DFT results

crystal	space group	method	remark	net spin moment [μB per atom]
titanium(III) oxychloride	Pmmn	r2SCAN+U+rVV10	in its own antiferromagnetic order	0.00
Tl-2212	I4/mmm	vdW-DF3-opt2	-	0.00